Formula & Space group & Functional & Energy of formation [eV/atom] \\
\hline
intermetallic YRuIr & Imma, No. 74 & r²SCAN & -0.62 \\
PbCl₂F & I4/mmm, No. 139 & vdW-DF & -1.34 \\